With DFT-r2SCAN, we obtain for oxygen-doped BP (F-43m) with a dopant concentration of 6.7×10²⁰ atoms/cm³ (1.56% of the phosphorus replaced) (neutral dopants in a periodic supercell, lattice constants fixed at the undoped r2SCAN values, 3m site symmetry, without SOC) (remark: not checked against measurements) an O share of the CB edge of 1.8 % and a CBM spin splitting (minority − majority) of -0.112 eV.